First-principles data

| compound | space group | case | functional | remark | result |
|---|---|---|---|---|---|
| H-free amorphous silicon oxycarbide with 9 at.% C (Si$_{42}$C$_{10}$O$_{64}$ model) | - | reaction Si-C + NH3 → Si-NH2 + H-C of one molecule with one Si-C bond, at one 1.96 Å bond picked for a low product, with the attacked Si bonded to 3 O and 1 C, and the leaving C to 4 Si at angles of 105°, 106° and 127° to the bond, in the product | r2SCAN+rVV10 | the glass is a bond-switching model | separation between the Si under attack and the departing C 3.79 angstrom; separation between the Si under attack and the incoming molecule's N 1.67 angstrom; r(N_mol···H_transferred) 4.37 angstrom; distance between the leaving-group carbon and the transferring hydrogen 1.10 angstrom |
| wurtzite cadmium selenide | #186 | oxygen in an interstitial position (O$_{\mathrm{i}}$) | r2SCAN+rVV10 | - | d$_{NN}$(O–Se) at q = +1 1.77 angstrom |
| GaAs (gallium arsenide) | #216 | As-site Te at the 90° Ga-core Shockley partial, Burgers vector 1/6⟨112⟩, line along ⟨110⟩, glide plane (111), core structure: glide set, with the double-period reconstruction, one defect per 16.0 Å of line | dielectric-dependent r2SCAN hybrid on r2SCAN geometries | the same calculation in r2SCAN missed its lab check in Si; includes the potential of a charged line, which depends on the cell | dislocation binding energy of the defect with charge +1, positive if attractive 0.59 eV |
| additional H atom in a-Ta$_{2}$N | - | in equilibrium with ideal H$_{2}$(g), most favorable site 50% filled, mean across cells | RPBE on rescaled r2SCAN geometries | not checked against measurements; a learned potential made the glass | log10 gas pressure (bar, 25 °C) -5.9; log10 gas pressure (bar, 100 °C) -3.4; log10 gas pressure (bar, 400 °C) 1.3 |
| SiCl$_{2}$I* → SiClI* + Cl* on Ni/Si-terminated NiSi(111) | - | - | harmonic transition-state theory on rev-vdW-DF2 | this method missed its lab check on barriers; the surface itself rearranges; a bond is so stretched that an adsorbate may be little more than its pieces | log10(k$_{rev}$/s⁻¹) at 300 °C, per site at unit coverages 4.7 |
| the gas-phase reaction [CuI]2 → 2 CuI | - | - | a collision-limit estimate on ωB97M-V//PBE0-D3(BJ) | not checked against measurements | upper bound on log10(k∞/s⁻¹) at 200 °C -7.7; upper bound on log10(k∞/s⁻¹) at 300 °C -3.4; upper bound on log10(k∞/s⁻¹) at 400 °C -0.4 |
| gas-phase ion-pair formation e⁻ + SiMe(SiH3) → SiMe⁺ + SiH3⁻ + e⁻ | - | - | PBE0-D3(BJ)//ωB97X-D3(BJ) | not checked against measurements | thermochemical threshold E$_{th}$(0 K) 8.30 eV |
| H loss from CH$_{3}$NCH* to give CH$_{3}$NC* and H* on Si-terminated C49-TiSi$_{2}$(021) (a axis shortest, b axis longest) | - | - | harmonic transition-state theory on r2SCAN+rVV10//rev-vdW-DF2 | the same calculation in rev-vdW-DF2 missed its lab check on barriers | log10(k$_{f}$/s⁻¹) at 200 °C 5.9; log10(k$_{f}$/s⁻¹) at 300 °C 7.1; log10(k$_{f}$/s⁻¹) at 400 °C 7.9; log10(k$_{rev}$/s⁻¹) at 300 °C, per site at unit coverages 8.9 |
| non-crystalline SiO$_{2}$ with 4.1 surface OH groups per square nanometer | - | MoCl5 adsorbed on a full inhibitor layer of (tert-butyl)(dimethylamino)dimethylsilane (bound by SiMe2(tBu)(NMe2) + H* → SiC6H15* + C2H7N; 2.1 per nm²), slab cell with a surface area of 1.45 nm² | HSE06-D3(BJ)//r2SCAN+rVV10 | not checked against measurements; one patch of a glass that a learned potential made; the slab has a lower form | molecular ΔE$_{ads}$ (negative for binding) -0.86 eV |
| gas-phase dissociative ionization e⁻ + SiH3(SMe) → SiH2(SMe) + H⁺ + 2 e⁻ | - | - | r2SCAN-D4//ωB97X-D3(BJ) | not checked against measurements | thermochemical threshold E$_{th}$(0 K) 17.19 eV |
| Mo (molybdenum) | #229 | [-1-11] shear on (112) at fixed hydrostatic p = 8 GPa, other σ$_{ij}$ relaxed, σ and ε taken with respect to the unsheared state at p | r²SCAN | - | enthalpy of deformation (1.4% strain in shear) 1.4 meV per atom; enthalpy of deformation (3.5% strain in shear) 8.6 meV per atom; enthalpy of deformation (7% strain in shear) 34.3 meV per atom; enthalpy of deformation (10.5% strain in shear) 75.1 meV per atom; enthalpy of deformation (14% strain in shear) 128.0 meV per atom; enthalpy of deformation (17.5% strain in shear) 187.8 meV per atom |
| gaseous Mo(CO)2(CNMe) | - | name: dicarbonyl(methyl isocyanide)molybdenum | B2GP-PLYP-D3(BJ)//ωB97X-D3(BJ) | not checked against measurements; a ground state's spin is unsure | IP_ad 7.10 eV |
| the product complex of the gas-phase reaction Si(CH3)3(NHSi(CH3)3) + Si(O)(OSiH3)3 → Si(CH2)(CH3)2(NHSi(CH3)3) + Si(OH)(OSiH3)3 | - | doublet; second reactant: a molecular model of a non-bridging oxygen, which is an Si-O radical; surface modeled: silica | r2SCAN-D4//ωB97X-D3(BJ) | not checked against measurements | enthalpy change from the free reactants at 298 K -131.2 kJ/mol |
| third transition state in the aqueous cleavage of the Si-Si bond of SiH2(OH)-SiH2PH2 (a cluster model of phosphorus-doped silicon) by OH⁻ | - | 3 further explicit waters, etchant at 1 mol/L, associative path; at this point: H transfer | B3LYP-D4/C-PCM | - | internuclear distance of the scissile Si–Si bond to the leaving group 4.049 angstrom; imag. freq. (abs. value) 1070 1/cm |
| WSi$_{2}$ (tungsten disilicide) | #139 | magnesium on the tungsten site (Mg$_{\mathrm{W}}$), rich limits from the elemental reference phases or the onset of spontaneous vacancy formation, neglecting secondary compound phases | PBEsol on r2SCAN geometries | not checked against measurements; may not be converged with the cell's size | solution energy of Mg under W-rich conditions, relative to bulk Mg 2.97 eV; solution energy of Mg under Si-rich conditions, relative to bulk Mg 1.63 eV |
| (111)-oriented silicon with its outermost atoms capped 1:1 by CH$_{3}$ | - | surface Si atom (bonded to C and 2 Si, and to O of the adsorbate; 1.6 Å below the adsorbate-free surface's top heavy atom) beside reacted H2O2 (split into H2O (with no bond to the surface) and O (on Si)), at a coverage of 0.87/nm² | PBEsol ΔSCF on r2SCAN+rVV10 geometries | other products may be lower | silicon 2p3/2 ionisation energy referred to the adsorbate-free surface's vacuum level after calibration against a single measured line 103.95 eV; Si 2p3/2 chemical shift referenced to the substrate's own Si 2p3/2 line 0.75 eV |